optB88-vdW run on AgAu₂Cu₂ (C2/m, #12) (remark: doubtful: it includes the strain energy of another functional's geometry) finished: energy of mixing from Au3Cu2 and Ag3Cu2 in the C2/m structure = -26.39 meV/atom
r2SCAN+rVV10 run on Hg₃Zn₅S₅Se₃ (P3m1, #156), +1.2% biaxial strain in the (0001) plane finished: volume = 23 Å³ per atom
revTPSS run on Mo2PtAu (Cmmm) finished: calculated band gap = 0.0 eV
r2SCAN+rVV10 run on LiInTe₂ (P3̄m1, #164), -0.75% uniaxial strain along [11-20] finished: volume = 27 Å³ per atom